| Crystal | Space group | Case | experimental value | Functional | Remark | Result |
|---|---|---|---|---|---|---|
| TaIrRhAl | R3m | - | - | r2SCAN | - | ΔEf -0.7 eV/atom |
| TiCoSi | P6₃mc | - | - | LAK | - | mean atomic volume 13 Å³/atom |
| Sr₂SCl₂ | P3̄m1 | - | - | PET-OMat-S+D3(BJ) (machine-learned potential) | - | lowest zone-center optical phonon frequency (negative if imaginary) 76.71 1/cm |
| K₂CdF₆ | Fm3̄m | at the lattice parameters of Rb₂CdF₆ | - | LDA | doubtful: a missing or small moment may come from starting with too little spin, or none | DOS within ~0.2 eV of EF 0.852 states/eV per atom |
| Rb₂CN₂ (rubidium carbodiimide) | C2/m | - | - | r2SCAN | doubtful | harmonic average of the effective mass of holes over crystal directions 2.639 mₑ |
| Rb4GaBr5 | I4 | on the lattice of K4GaBr5 | - | r²SCAN0 | - | calculated direct band gap 5.197 eV |
| Fe₂O₃ (iron(III) oxide) | R3̄c | - | saturation moment per atom = 0.002 μB (α (hematite), in a saturating field, along perpendicular to [111], weak ferromagnetic moment of canted antiferromagnet) | PBEsol+SOC | - | magnetic moment 0.4 μB/atom |
| CaSn₂Sb | P4/mmm | - | - | PET-OMat-S (machine-learned potential) | - | ΔEf -0.4 eV/atom |